First-principles data

tetragonal NiP3Si2 in I-4m2 by r²SCAN -> mean atomic volume 17.3 Å^3/atom
TiTaCu3As4 in P-43m by r²SCAN -> mean atomic volume 20.1 Å^3/atom
rhombohedral MoNb3Zr2 in R-3m by r²SCAN -> mean atomic volume 19.7 Å^3/atom
tetragonal Mo2CH in P4/mmm by GGA-PBEsol -> mean atomic volume 9.5 Å^3/atom